Computed values

1. Pb8Zn3F22 (P-1), element: F, temperature: 800, vacancies: 0: PET-MAD, by classical dynamics (remark: the mean slope of a curved Arrhenius plot) activation energy of fluorine self-diffusion in the pristine crystal from universal-potential molecular dynamics 0.44 eV